DFT results

GaAlAs2 in the P-4m2 structure with 6.25% substitution of Al by Si (6.8×10²⁰ cm⁻³), periodically doped ordered alloy, neutral impurities, r2SCAN cell parameters from before doping, excluding SOC; TASK on r2SCAN geometries (remark: the same calculation in HSE06 missed its lab check; the sampled k-points may miss some valleys); εF − εv: 2.409 eV; optical m* for n-type carriers: 0.359 m_0; unscreened plasma frequency: 1.62 eV
bimolecular gas-phase exchange SnH3Cl + BH3 → SnH4 + BH2Cl; ωB97X-D3(BJ); 298 K reaction entropy at 1 bar: -1.2 J/(mol K); zero-point energy correction to the reaction enthalpy: -1.0 kJ mol⁻¹